Q: What does hybrid DFT (HSE06) give for Sc on the Hf site in ordered Hf₀.₅Zr₀.₅O₂ (space group #7) (polar orthorhombic phase, Hf and Zr in alternate (001) planes, charge +1, spin 1, about C1 symmetry) (remark: a lower, rearranged state exists)?
A: The summed spin population Σρ(Hf) is -0.02 electrons, the summed spin population Σρ(O) is 2.08 electrons, the summed spin population Σρ(Sc) is -0.02 electrons and the summed spin population Σρ(Zr) is -0.04 electrons.

Q: What does hybrid DFT (HSE06) give for La on the Hf site neighboring Ta on the Hf site in o-HfO₂ (space group #29) (charge -1, spin 1/2, about C1 symmetry) (remark: the electron may be partly the host's own)?
A: The summed spin population Σρ(Hf) is 0.05 electrons, the summed spin population Σρ(La) is 0.01 electrons, the summed spin population Σρ(O) is 0.26 electrons and the summed spin population Σρ(Ta) is 0.67 electrons.